DFT results

originally adsorbate-free Si(100) with buckled dimer rows in p(2×2) order, with 1.7 HF nm⁻² added by adsorption, 1.18 nm² cell / RPBE//r2SCAN+rVV10 (remark: r2SCAN+rVV10 missed its lab check on level shifts) / change in vacuum level on surface modification, aligned to the potential in the slab interior: 0.22 eV
fluorinated α-Al2O3(0001), with 15.3 bridging F per nm², after replacing 2.9 O per nm² by 2 F each, 1.37 nm² cell / RPBE//r2SCAN+rVV10 (remark: a rebuilt layer, which a real surface needn't reach) / change in vacuum level on surface modification, aligned to the potential in the slab interior: 1.01 eV
originally pristine β-phase Si3N4(10-10) surface that has adsorbed 0.8 HF per square nanometer, 1.32 nm² cell / RPBE//r2SCAN+rVV10 (remark: a rebuilt layer, which a real surface needn't reach) / change in vacuum level on surface modification, aligned to the potential in the slab interior: -0.08 eV
initially bare bixbyite Y2O3(111) surface at an adsorbed HF coverage of 9.3 nm⁻², 1.94 nm² cell / RPBE//r2SCAN+rVV10 (remark: a rebuilt layer, which a real surface needn't reach) / change in vacuum level on surface modification, aligned to the potential in the slab interior: -0.22 eV